Computed values

1. monoclinic LiNiScV2O8 (Cm, monoclinic): r2SCAN+U largest atomic magnetic moment 1.69 Bohr magnetons, spontaneous magnetization 0.00 T, energy gain of the FM state over the most stable alternative spin configuration -1 meV per magnetic atom
2. cubic ZnTe (P-43n, cubic): GGA-PBE ρ 5.90 g/cm3, formation energy ΔEcp relative to the most competing phases 312 meV atom⁻¹, E_coh per atom 1.92 eV/atom, N(EF) 0.53 per eV per atom; vs lab value: ZnTe (F-43m): cohesive energy 2.4 eV per atom; ZnTe (cubic, F-43m): density 5.636 g/cm³ (single crystal, 298 K)
3. hexagonal LiAlO2 (P6_3mc, hexagonal): an optimally tuned hybrid (PBE-based) calculated Eg^dir − Eg (optimally tuned hybrid) 0.00 eV, tuned fraction of short-range exact exchange 36.1 %, spread Ω of the Wannier function used in the optimal tuning 0.85 Å²
4. cubic Co5O8 (F-43m, cubic): r²SCAN largest atomic magnetic moment 2.64 Bohr magnetons, spontaneous magnetization 0.46 T, magnitude of the spin polarization at the Fermi level 100 %, energy gain of the FM state over the most stable alternative spin configuration 54 meV per magnetic atom
5. Gd2RhAl3 (P63/mmc): PBE, from the elastic constants vL (polycrystal) 4.86 km s⁻¹, shear-wave speed in the polycrystal 2.84 km s⁻¹, ΘD (elastic) 346 K
6. cubic MnAs2 (Pa-3, cubic): r²SCAN magnetic moment per atom 1.00 μB/atom
7. high-temperature monoclinic BiPO4: HSE formation enthalpy -1.98 eV/atom; vs lab value: BiPO4 (monoclinic, P21/c): formation enthalpy -1173 kJ/mol
8. orthorhombic SiO2 (Fdd2, orthorhombic): r2SCAN0 calculated band gap 8.89 eV; vs lab value: SiO2 (quartz, P3121): band gap 9.3 eV (single crystal, 298 K, indirect)
9. orthorhombic LiMoF4 (Pbcn, orthorhombic): r2SCAN+U (remark: the magnetic order is undecided) largest atomic magnetic moment 1.71 Bohr magnetons, spontaneous magnetization 0.00 T, energy gain of the FM state over the most stable alternative spin configuration 0.0 meV per magnetic atom
10. hexagonal ScMn6Ga2Ge4 (P6/mmm, hexagonal): GGA-PBE average volume per atom 14.1 Å^3/atom
11. tetragonal GeIrO4 (I4_1md, tetragonal): r²SCAN largest atomic magnetic moment 0.41 Bohr magnetons, spontaneous magnetization 0.00 T, energy gain of the FM state over the most stable alternative spin configuration -4.3 meV per magnetic atom
12. BaAl2Se2S2 (C2): HSE average volume per atom 27.5 Å^3/atom